{"formula": "amorphous InGaZnO4 (cooled at 3 K/ps)", "case": "O atom (bonded to 3 Ga; 2.55 Å from the defect) at interstitial H (charge -1; as H on metal; nearest metals In at 1.8 Å, Ga at 2.1 Å, Ga at 2.6 Å, Ga at 2.8 Å and Ga at 2.8 Å)", "xc": "LAK on r²SCAN geometries", "remark": "such values missed their lab check; a learned potential made the glass; usually not the lowest form at this charge; includes a lasting rearrangement of the glass", "C_Q (e²qQ/h) of ¹⁷O [MHz]": 5.17}